{"compound": "BaSrZrSnO6", "space_group": "P42/mmc, tetragonal", "method": "GGA-PBE", "remark": "doubtful: it includes the strain energy of another functional's geometry", "energy relative to the F-43m order [meV/atom]": 8.079}
{"compound": "NaAgO", "space_group": "P4/nmm, tetragonal", "method": "SevenNet-l3i5 (machine-learned potential)", "energy relative to the F-43m order [meV/atom]": -47.26}
{"compound": "BaSrNiAsO6", "space_group": "P4/nmm, tetragonal", "method": "rSCAN", "remark": "doubtful: it includes the strain energy of another functional's geometry", "energy relative to the F-43m order [meV/atom]": -12.81}
{"compound": "LiZnN", "space_group": "P-43m", "method": "DFT-LDA", "remark": "doubtful: it includes the strain energy of another functional's geometry", "energy relative to the F-43m order [meV/atom]": 85.77}
{"compound": "BaSrHfTiO6", "space_group": "P4/nmm, tetragonal", "method": "HSE06 hybrid DFT", "remark": "doubtful: it includes the strain energy of another functional's geometry", "energy relative to the F-43m order [meV/atom]": 11.50}
{"compound": "BaSrScTaO6", "space_group": "P4/nmm, tetragonal", "method": "GGA-PBE", "remark": "doubtful: it includes the strain energy of another functional's geometry", "energy relative to the F-43m order [meV/atom]": -4.599}
{"compound": "CsRbSnI6", "space_group": "P4/nmm, tetragonal", "method": "TPSS", "remark": "doubtful: it includes the strain energy of another functional's geometry", "energy relative to the F-43m order [meV/atom]": -0.040}
{"compound": "NaBaZrBiO6", "space_group": "P4/nmm, tetragonal", "method": "GGA-PBEsol", "remark": "doubtful: it includes the strain energy of another functional's geometry", "energy relative to the F-43m order [meV/atom]": -4.498}
{"compound": "ScAuGe", "space_group": "P4/nmm, tetragonal", "method": "PET-OMat-S (machine-learned potential)", "energy relative to the F-43m order [meV/atom]": 281.2}
{"compound": "TiSiO4", "space_group": "P4122", "method": "HSE06+D3(BJ)", "remark": "doubtful: it includes the strain energy of another functional's geometry", "energy relative to the F-43m order [meV/atom]": 15.77}
{"compound": "NbNiSi", "space_group": "P4222, tetragonal", "method": "DFT-LDA", "remark": "doubtful: it includes the strain energy of another functional's geometry", "energy relative to the F-43m order [meV/atom]": 315.8}
{"compound": "SrPbTiSnO6", "space_group": "P4/nmm, tetragonal", "method": "DFT-LDA", "remark": "doubtful: it includes the strain energy of another functional's geometry", "energy relative to the F-43m order [meV/atom]": 10.36}
{"compound": "CsRbSCl6", "space_group": "P42/mmc, tetragonal", "method": "LAK", "remark": "doubtful: it includes the strain energy of another functional's geometry", "energy relative to the F-43m order [meV/atom]": -1.124}
{"compound": "LuPtBi", "space_group": "P-43m, cubic", "method": "r2SCAN meta-GGA", "remark": "doubtful: it includes the strain energy of another functional's geometry", "energy relative to the F-43m order [meV/atom]": 261.8}
{"compound": "BaSrZrTiO6", "space_group": "P4/nmm, tetragonal", "method": "rSCAN", "remark": "doubtful: it includes the strain energy of another functional's geometry", "energy relative to the F-43m order [meV/atom]": -4.701}
{"compound": "KSrZrNbO6", "space_group": "P4/nmm, tetragonal", "method": "DFT-LDA", "remark": "doubtful: it includes the strain energy of another functional's geometry", "energy relative to the F-43m order [meV/atom]": 27.73}
{"compound": "ScCoTe", "space_group": "P-43m", "method": "GGA-PBEsol", "energy relative to the F-43m order [meV/atom]": 533.0}
{"compound": "ZrNF", "space_group": "P-43m, cubic", "method": "HSE06 hybrid DFT", "remark": "doubtful: it includes the strain energy of another functional's geometry", "energy relative to the F-43m order [meV/atom]": -132.3}
{"compound": "CsRbNaScF6", "space_group": "P42/mmc", "method": "GGA-PBEsol", "energy relative to the F-43m order [meV/atom]": -0.956}
{"compound": "InAlSb2", "space_group": "Ima2", "method": "GGA-PBE", "remark": "doubtful: it includes the strain energy of another functional's geometry", "energy relative to the F-43m order [meV/atom]": -3.660}
{"compound": "BaSrHfZrO6", "space_group": "P42/mmc, tetragonal", "method": "optB88-vdW", "remark": "doubtful: it includes the strain energy of another functional's geometry", "energy relative to the F-43m order [meV/atom]": 0.221}
{"compound": "HoPtBi", "space_group": "P42/mmc, tetragonal", "method": "WC", "remark": "doubtful: it includes the strain energy of another functional's geometry", "energy relative to the F-43m order [meV/atom]": 239.6}
{"compound": "RuPtAgAl", "space_group": "P42/mmc", "method": "PET-OMat-S (machine-learned potential)", "energy relative to the F-43m order [meV/atom]": 0.947}